compound, space group, theory, result
Sc-Rh-In compound ScRhIn, P-62m, r2SCAN, CIELAB lightness L* 75; a* 2; CIELAB b* -4; C* (CIELAB color) 4
Cd2Na2TeO6, C2/m, r2SCAN, energy offset between the first and second valence bands 0.20 eV